First-principles data

| formula | system | theory | remark | thermochemical threshold energy at 0 K [eV] |
|---|---|---|---|---|
| the gas-phase dissociative electron attachment e⁻ + AuH → Au⁻ + H | - | r²SCAN-D4//ωB97X-D3(BJ) | not checked against measurements | 0.96 |
| the gas-phase dissociative electron attachment e⁻ + InMe2(CH2Ph) → InMe2 + CH2Ph⁻ | - | PBE0-D3(BJ)//ωB97X-D3(BJ) | not checked against measurements | 1.32 |
| the gas-phase dissociative electron attachment e⁻ + AlH(SH) → Al(SH)⁻ + H | - | PBE0-D3(BJ)//ωB97X-D3(BJ) | not checked against measurements | 1.39 |
| gas-phase ion-pair formation e⁻ + Fe(acac) → Fe⁺ + acac⁻ + e⁻ | acac: acetylacetonato | PBE0-D3(BJ)//ωB97X-D3(BJ) | not checked against measurements; a ground state's spin is unsure | 8.50 |